Crystal & Space group & Case & Functional & N(E) within ~0.4 eV of E$_F$ [states/eV per atom] \\
\hline
Sc$_3$InO$_2$ & Pmmn, orthorhombic & neutral O vacancy defect, 24-atom simulation cell & r2SCAN & 0.435 \\